First-principles data

- bare Mo(110), surface Mo atom (bonded to H and 10 Mo; level with the adsorbate-free surface's top heavy atom; one of 2 alike) beside reacted H2 (split into 2 × H (on Mo)), coverage 0.89 per nm²: r2SCAN ΔSCF on r2SCAN+rVV10 geometries (remark: other products may be lower) Mo 3d5/2 XPS peak position on a Fermi-referenced binding-energy scale calibrated with one measured line 227.71 eV, XPS chemical shift of Mo 3d5/2 from the substrate component -0.19 eV, initial-state part of BE(Mo 3d5/2) − BE(substrate Mo 3d5/2) -0.06 eV, final-state relaxation term in BE(Mo 3d5/2) − BE(substrate Mo 3d5/2) -0.13 eV